Computed values

Crystal	Symmetry	System	Theory	Remark	Result
antiperovskite SnSc3C	-	r2SCAN structure	r²SCAN with spin–orbit coupling + Boltzmann transport with a constant relaxation time	the same calculation in r2SCAN missed its lab check on Hall coefficients for a constant mean free path	low-field ordinary Hall constant at 295 K (positive if hole-like) -4.12 ×10⁻¹⁰ m³/C
In-substituted bare GaN(10-10) (single In, nearest same-type top-layer site not bonded to the reaction site)	-	reaction Ga(CH3)3(g) → Ga(CH3)2* + CH3* (dissociative adsorption; Ga(CH3)2 goes to the N atom and CH3 to the Ga atom) at two bonded surface atoms (bare Ga and bare N), 1.32 nm² cell	r²SCAN+rVV10	-	net charge of the reacting N atom from Bader analysis of the transition state -1.65 e; net charge of the reacting C atom from Bader analysis of the transition state -0.45 e
diamond cubic elemental silicon	Fd-3m, #227	complex of a substitutional Pt atom and interstitial C, charge +1, Cs symmetry, local vibrational mode: the 2nd highest of 2	r²SCAN	-	harmonic wavenumber ν̃ 696 cm^-1; harmonic vibrational frequency (64-site supercell, single k-point) 690 cm^-1; vibrational frequency in the harmonic approximation with the defect's C labelled as ¹³C rather than ¹²C 677 cm^-1
electron-induced dipolar dissociation of gaseous AsH2(CF3) into H⁻ and rearranged AsH(CF3)⁺	-	-	r²SCAN-D4//ωB97X-D3(BJ)	not checked against measurements	thermodynamic energy threshold E_thr at 0 K 11.21 eV
N + Xe system (two neutral atoms in free space)	-	lowest electronic state found, classical scattering by the repulsive part of the potential, by centre-of-mass energy	scalar-relativistic Hartree-Fock	not checked against measurements	momentum-transport cross section for collisions at 100 eV 3.27 Å²; momentum-transport cross section for collisions at 300 eV 1.87 Å²; momentum-transport cross section for collisions at 1000 eV 0.880 Å²; momentum-transport cross section for collisions at 3000 eV 0.390 Å²
Nb	Im-3m	free-standing 1.83 nm thick (100) film, 11 atomic layers, 300 K, current along [011]	r²SCAN	not checked against measurements	ballistic conductance per width G/W at -0.2 eV relative to the Fermi level 33.0 G₀/nm; ballistic conductance per width G/W at -0.1 eV relative to the Fermi level 30.8 G₀/nm; ballistic conductance per width G/W at +0.1 eV relative to the Fermi level 23.3 G₀/nm; ballistic conductance per width G/W at +0.2 eV relative to the Fermi level 20.5 G₀/nm
amorphous In2O3	-	O atom (bonded to 5 In; 2.95 Å from the defect) at an O vacancy (charge 0; the missing O was bonded to 3 In; nearest metals In at 1.5 Å, In at 1.8 Å, In at 3.0 Å, In at 3.6 Å and In at 3.7 Å)	r²SCAN	such values missed their lab check; a learned potential made the glass	¹⁷O C_Q -1.12 MHz; EFG tensor asymmetry 0.20
CH3NC(CH3)NCH2 on Ru(0001)	-	-	detailed balance with unit sticking on r²SCAN+rVV10//rev-vdW-DF2	the same calculation in rev-vdW-DF2 missed its lab check on binding energies	log10 of the thermal desorption rate constant k_des in s⁻¹ at 200 °C -20.4; log10 of the thermal desorption rate constant k_des in s⁻¹ at 300 °C -13.5; log10 of the thermal desorption rate constant k_des in s⁻¹ at 400 °C -8.8
bare GaN(10-10) surface	-	neutral Be atom on Ga's site, 1.32 nm² cell	r²SCAN+rVV10	a carrier lies partly on the slab's underside	bond-averaged d(Be–host) for Be in the surface atomic layer 1.68 Å; avg. Be-host bond length (Be in atomic layer 2) 1.78 Å; average Be–host bond length for Be in the third atomic layer 1.82 Å; mean length of the Be atom's bonds to the host (in the fourth atomic layer) 1.81 Å; mean bond length ⟨d(Be–host)⟩ for Be at a site in the 6th atomic layer 1.82 Å
elementary step SiHCH3* → SiCH3* + H* at the Ni/Si-terminated (111) surface of NiSi	-	-	harmonic transition-state theory on r²SCAN+rVV10//rev-vdW-DF2	the same calculation in rev-vdW-DF2 missed its lab check on barriers; the surface itself rearranges; the saddle is mainly another motion than the bond's breaking	log10 kf(200 °C) in s⁻¹ 10.7; log10 kf(300 °C) in s⁻¹ 11.1; log10 kf(400 °C) in s⁻¹ 11.4; log10 of the reverse reaction rate per site in s⁻¹ at unit coverages and 300 °C 1.1
loss of neutral CN from CF3CN⁻ to form CF3⁻ in the gas phase	-	parent molecule: trifluoroacetonitrile	ωB97M-V//ωB97X-D3(BJ)	not checked against measurements	E_diss at 0 K 3.36 eV
bare copper(111)	-	reaction Ru(dmbd)(CO)3 → Ru(dmbd)(CO)2* + CO* (Ru(dmbd)(CO)3 = tricarbonyl(2,3-dimethylbutadiene)ruthenium) at a full inhibitor layer of butylphosphonic acid (bound by BuPO3H2 → PC4H10O3* + ½ H2; 5.4 per nm²), 1.48 nm² cell, gas at 10 Pa	transition-state theory on r²SCAN+rVV10	not checked against measurements; a surface atom is drawn up, over an unknown barrier; from a constrained structure, not a true saddle; the inhibitors move aside, over an unknown barrier; with estimated vibrations	log10 of the prefactor of the reaction from the adsorbed state in s⁻¹ at 250 °C 11.1; base-10 logarithm of the unimolecular rate constant from the adsorbed state in s⁻¹ at 250 °C -29.7
restructured amorphous Si3N4 with fluorine and NH	-	one impact of a neutral 50 eV Ar atom, incident along the normal, on a line that passes 1.77 Å from H 0.7 Å above the top and 1.30 Å from N at the top, slab at 0 K, depths below the host's highest atom, negative above it	r²SCAN molecular dynamics	the total energy wasn't well conserved; one trajectory, not a mean; a learned potential made the glass	net potential-energy increase ΔEp after 0.8 fs 0.00 eV; net potential-energy increase ΔEp after 5 fs 0.17 eV; net potential-energy increase ΔEp after 9.2 fs 1.35 eV; net potential-energy increase ΔEp after 13.5 fs 5.69 eV; net potential-energy increase ΔEp after 18.2 fs 11.57 eV; net potential-energy increase ΔEp after 23.7 fs 20.50 eV
elementary step Al(C2H5)2* + ScI3* → Al(C2H5)2I* + ScI2* on Al/Sc-terminated Al3Sc(111)	-	-	optB88-vdW//rev-vdW-DF2	this method puts whole depositions too far uphill; an adsorbate has partly split	reaction energy with each species adsorbed separately 0.72 eV
B diffusion along the Σ5 (310)[001] symmetric tilt grain boundary in bcc W	-	-	RPBE	the same calculation in r2SCAN missed its lab check	Q = E_f + Em along [001] (E_f = 0 if no defect must form) 2.67 eV; Q = E_f + Em along [1-30] (E_f = 0 if no defect must form) 2.67 eV; change in diffusion activation energy from bulk to boundary (direction of lowest activation energy) 1.10 eV; activation energy in the easiest direction minus the bulk value, plus the segregation energy -2.83 eV
surface reaction IrO2_ads → IrO_ads + O_ads on single-crystal Ir(111)	-	-	r²SCAN+rVV10//rev-vdW-DF2	the same calculation in rev-vdW-DF2 missed its lab check	barrier height from the adsorbed reactant to the transition state 0.68 eV
CuAl2 (copper dialuminide)	I4/mcm, #140	(111)-oriented surface, outer planes as cut: Al2/Al/Cu2/Al at depths of 0.0/0.6/0.8/1.0 Å, axes: 6.0 × 6.0 × 4.9 Å	r²SCAN+rVV10//rev-vdW-DF2	not checked against measurements; in this method the crystal is unstable against its neighbouring phases	E_surf (at mid-range chemical potentials) 1.49 J/m2
Si + Hg system (two neutral atoms in free space)	-	lowest electronic state found, head-on collision, by centre-of-mass energy	scalar-relativistic Hartree-Fock	not checked against measurements	distance of closest approach r0 at E = 1000 eV 0.583 Å; distance of closest approach r0 at E = 3000 eV 0.4069 Å
an O vacancy in a stack of amorphous Al2O3 between W(110) electrodes with 6.2 more O per nm²	-	7.5 Å from the electrode's outer plane at interface 1, in the amorphous Al2O3, at a site bonded to 3 Al, 8.8×10¹³ per cm²	HSE	one site in one model; unstable Bader basins	number of electrons the electrode gains from the defect, from Bader analysis 0.97
amorphous InZnO_x (In/Zn = 1/1)	-	Zn atom (bonded to 4 O at 1.92 to 2.11 Å), defect-free, quenched sample 1	HSE06 on r²SCAN geometries	such values missed their lab check; a learned potential made the glass	nuclear quadrupole coupling constant C_Q of ⁶⁷Zn 24.6 MHz
Rh3Nb	P63/mmc, #194	-	r²SCAN with spin–orbit coupling + Boltzmann transport	the same calculation in r2SCAN missed its lab check	phonon-limited electron mean free path at 295 K along the a axis, calculated as ρλ divided by the phonon-limited resistivity 8.65 nm; c-axis electron mean free path at 295 K, ρλ/ρph 7.72 nm; a-axis electron mean free path at 295 K (current-weighted average) 10.6 nm; current-weighted electron mean free path along the c axis at 295 K 9.60 nm
gaseous HSO2	-	name: hydridodioxosulfur	ωB97M-V without VV10//ωB97X-D3(BJ)	-	permanent electric dipole moment 2.58 D
amorphous In-Ga-Zn oxide (In:Ga:Zn = 5:1:6)	-	O atom (neighbours Zn at 1.87 Å (which has 3 O), In at 2.11 Å (6 O), In at 2.17 Å (6 O); 3.08 Å from the defect) at an O vacancy (charge +1; the missing O was bonded to 1 In, 1 Ga and 1 Zn; nearest metals Zn at 1.7 Å, Ga at 1.9 Å, In at 2.7 Å, Zn at 3.3 Å and Zn at 3.3 Å)	LAK on r²SCAN geometries	a learned potential made the glass; it may ionize in a larger cell; this form is never the stable one in HSE06	s-channel spin population in the atom's projector augmented-wave sphere 0.005 electrons; p-orbital spin population in the atom's PAW sphere 0.052 electrons
Pd2Si	P-62m	0.2 at.% excess Pd	r²SCAN + transition-state theory with r²SCAN vibrations	this method missed its lab check on diffusion in compounds; the crystal distorts easily, so it may depend on the cell; a lower path may exist	activation energy for net-transport (non-tracer) diffusion of Si along the c axis at 300 °C 0.44 eV; activation volume ΔV* of the net-transport diffusion coefficient of Si along c (not the tracer coefficient) 0.46 atomic volumes